First-principles data

Task: estimate the r2SCAN+rVV10 result for GaN(0001) with three F for every four top Ga atoms and adsorbed AlCl3 (molecular adsorption, coverage 0.95 nm⁻²) (remark: partly dissociated, with a bond stretched by over 18%; the slab has an unscreened polarization field; at best metastable, as a reacted form is lower in r2SCAN+rVV10; a bond of the surface opens).
Answer: d<sub>min</sub>(Cl_ads-Ga_surf) 2.27 Å, d<sub>min</sub>(Al_ads-F_surf) 1.73 Å and maximum change in Al–Cl bond length upon adsorption 0.432 Å